First-principles data

According to r2SCAN, hexagonal Ba4RhAgZn2 [P-6m2, no. 187] has a phonon energy below which half of the resistivity at 77 K lies of 7.1 meV.